Calculated properties

At the PBEsol on HSE06 geometries level, N on O's site next to a vacancy of Al in θ-Al2O3 (C2/m) (charge 0, spin 1, on the Al site with 4 O at a mean 1.77 Å and the O site with 3 Al at a mean 1.83 Å, about Cs symmetry, nucleus: O with 4 Al at 1.84 to 1.99 Å, 2.55 Å from the atom with the most spin, mean of 2 alike) shows an isotropic ¹⁷O hyperfine coupling a of -4.40 MHz, an axial ¹⁷O hyperfine coupling b (A∥ = a + 2b) of -1.99 MHz, a quadrupole coupling eQVzz/h of ¹⁷O of -0.91 MHz and a net spin on the atom (in its Voronoi cell) of 0.023 electrons. At the rev-vdW-DF2 level, atomic hydrogen adsorbed on the Rh(211) surface with 1.7 preadsorbed acetylacetonate ligands per nm² (1.78 nm² cell, acac: acetylacetonate) (remark: this method missed its lab check on clean surfaces; the clean surface's cell may differ in width) shows a change in adsorption energy from the clean surface (positive if weaker) of -0.01 eV.